First-principles data

With transition-state theory on r²SCAN+rVV10, we obtain for a single Na atom adsorbed on TiN(111) with a monolayer of NH in the positions the next N layer would occupy (remark: this method missed its lab check on barriers; an idealized termination) an adatom hop rate per path along the easy diffusion direction at 25 °C of 2.3e+07 s⁻¹, an adatom hop rate per path along the easy diffusion direction at 100 °C of 2.8e+08 s⁻¹, an adatom hop rate per path along the easy diffusion direction at 250 °C of 4.8e+09 s⁻¹ and an adatom hop rate per path along the easy diffusion direction at 400 °C of 2.3e+10 s⁻¹.
Calculations on one Mo adatom on the Pt(111) surface biaxially compressed by 3% with transition-state theory on r²SCAN+rVV10 (remark: not checked against measurements; functionals disagree on its spin; only a scale, as the barrier is under 3 kT) yield an adatom hop rate per path along the easy diffusion direction at 250 °C of 1.7e+11 s⁻¹ and an adatom hop rate per path along the easy diffusion direction at 400 °C of 3.1e+11 s⁻¹.
With transition-state theory on r²SCAN+rVV10 with PBEsol's prefactor, we obtain for a single Au atom adsorbed on the Ti(0001) surface at a biaxial tensile strain of 3% (remark: not checked against measurements) an adatom hop rate per path along the easy diffusion direction at 25 °C of 1.2e+10 s⁻¹ and an adatom hop rate per path along the easy diffusion direction at 100 °C of 3.1e+10 s⁻¹.
With transition-state theory on RPBE with r²SCAN+rVV10's prefactor, we obtain for V/Cu(110) (single adatom) (remark: the same calculation in r2SCAN+rVV10 missed its lab check on barriers; the adatom is metastable, as it's lower once it enters or rearranges the surface; only a scale, as the barrier is under 3 kT) an adatom hop rate per path along the easy diffusion direction at 400 °C of 1.5e+11 s⁻¹.